{"formula": "NaGaF4", "sg": "Cmcm", "xc": "PBEsol", "remark": "doubtful", "direction-averaged hole mass m_h (harmonic mean) [m₀]": 6.693}
{"formula": "Ga7N2P3As2", "sg": "Cm", "xc": "PBEsol", "avg. 1NN shell distance (Ga site) [Å]": 2.243}
{"formula": "Li3Co2NiO6", "sg": "C2/m", "case": "-1.6% biaxial strain in the (001) plane", "xc": "PBEsol", "average volume per atom [Å3/atom]": 8}
{"formula": "Cs2KFe2O4", "sg": "Cc", "xc": "r2SCAN", "maximum site-projected spin moment [Bohr magnetons]": 3.940}
{"formula": "Al2PAs", "sg": "P3m1", "xc": "PBE", "mass density [g cm⁻³]": 2.996, "mean nearest-neighbour distance [Å]": 2.412, "lattice parameter along the a axis [Å]": 3.964, "lattice parameter c [Å]": 6.512, "mean Al-site bond distance (CN = 4) [Å]": 2.433}
{"formula": "KLaAl2Ge2", "sg": "Pmm2", "xc": "PET-MAD-S 1.6 (machine-learned potential)", "lowest optical-branch frequency at the BZ center (negative for an imaginary mode) [1/cm]": 60.53}
{"formula": "CrMoNi6", "sg": "Pmm2", "xc": "SCAN", "average DOS within approximately ±0.2 eV of the Fermi level [states/eV per atom]": 0.925, "near-E_F spin polarization [%]": 18.92, "maximum site-projected spin moment [Bohr magnetons]": 2.776}
{"formula": "Mg5Sn2O7", "sg": "C2/m", "xc": "HSE03", "computed band-gap energy [eV]": 1.5}
{"formula": "BaSnBr4", "sg": "P4/nmm", "xc": "HSE06@PBE", "computed band-gap energy [eV]": 3.4}
{"formula": "PdPb2Zn", "sg": "Pmm2", "xc": "PBE", "remark": "doubtful", "mean magnitude of the group velocity on the Fermi surface [10⁵ m/s]": 8.280}
{"formula": "ScPb2NbO6", "sg": "P4/mmm", "xc": "PBEsol", "heat of formation [eV atom⁻¹]": -2.3}
{"formula": "GdRhIn5", "sg": "P4/mmm", "xc": "PET-OMat-S (machine-learned potential)", "average volume per atom [Å3/atom]": 24}